Calculated properties

NiAs-type manganese(II) selenide (transition: Néel) was studied in r²SCAN linear response, Monte Carlo, where its Néel temperature by linear response equals 480 K. Measurements on MnSe (Fm-3m) find a Néel temperature of 150 K (approximate).

rhombohedral AlCrO3 (R-3, No. 148) (transition: Néel) was studied in r²SCAN linear response, Monte Carlo, where its Néel temperature by linear response equals 207 K.